r2SCAN predicts that BaSn2Te3 [P-3m1] (P3m1 order with 33% unlike pairs) has an effective mass of electrons of 0.28 m_e.

PBEsol predicts that ordered Mg0.2Hg0.2Zn0.6S [Imm2] has an effective mass of electrons of 0.16 m_e.